Calculated properties

formula; space group; system; method; remark; work function [eV]
C3Nb2Zr(010) surface; Immm, orthorhombic; slab thickness = 6.8 Å; DFT (PBEsol); -; 3.44
AsCu2SbSr(100) surface; P4/nmm, tetragonal; slab thickness = 6.6 Å; DFT (PBEsol); -; 4.07
Pd5Te; Cmmm; (100) surface, 8.1 Å film; DFT (LDA); -; 5.05
MoS2TaTe2; -; Nb dopant on a Ta site (Nb_Ta) in a sheet, 1 in every 6 substituted; DFT (r2SCAN); doubtful; 4.97
CaSr5Zn4(110) surface; P4/mmm, tetragonal; slab thickness = 10.9 Å; MS-PBEl; -; 2.62
Ca2CdPt2; -; (010) surface slab, thickness ≈ 9 Å, Ni substituted for the outermost Pt; BLYP; -; 2.30
PRuSr(100) surface; P4/nmm, tetragonal; slab thickness = 8.0 Å; DFT (r2SCAN); -; 3.44
Mo6Nb2W3(100) surface; C2/m, monoclinic; slab thickness = 14.2 Å; rMS-RPBEl; -; 3.77
CScSnZr(11-20) surface; P6_3mc, hexagonal; slab thickness = 5.0 Å; hybrid DFT (HSE06); -; 3.16
In2Pd8Zn(110) surface; C2/m, monoclinic; slab thickness = 3.9 Å; DFT (PBEsol); -; 4.71
ClCuI(100) surface; P-1, triclinic; slab thickness = 12.0 Å; MVS; -; 6.57
GeMn2; -; (10-10) surface slab, thickness ≈ 14 Å, Fe substituted for the outermost Mn; BLYP; -; 4.20